SnGe3O4 (P1) by rVV10 (remark: without LO-TO splitting) → top zone-centre optical mode 533 cm⁻¹
Pt3CuAl2 (#156), +2.4% equibiaxial strain in (0001) by DFT (PBEsol) (remark: without LO-TO splitting) → top zone-centre optical mode 390 cm⁻¹
InGa2P2Sb (Imm2), -2.25% uniaxial strain along [010], other dimensions held by DFT (r2SCAN) (remark: without LO-TO splitting) → top zone-centre optical mode 346 cm⁻¹
BiSb3 (#166) by optB88-vdW (remark: without LO-TO splitting) → top zone-centre optical mode 149 cm⁻¹